Computed values

Q: What does binary-encounter-Bethe (BEB) theory on G0W0 levels//ωB97X-D3(BJ) give for gaseous Zn(SiCl3)Cl (name: chloro(trichlorosilyl)zinc) (remark: not checked against measurements)?
A: The electron energy at the peak of the ionization cross section is 71 eV.